Calculated properties

When a (01-12)-oriented surface of ordered In0.5Al0.5F3 in R-3 (sites: 1) is calculated with the study of adsorption in the RPA (on RPBE's orbitals and r2SCAN+rVV10's structures), the E_ads^RPA(H2O) is -1.66 eV.
We ran the study of adsorption in the RPA (on RPBE's orbitals and r2SCAN's structures) on a (001)-oriented surface of Zn2P2O7 in C2/c (sites: 1) and found that its E_ads^RPA(H2O) is -0.80 eV.
We ran the study of adsorption in the RPA (on RPBE's orbitals and r2SCAN's structures) on a (10-10)-oriented surface of w-InN (sites: 1) and found that its E_ads^RPA(H2O) is -0.81 eV.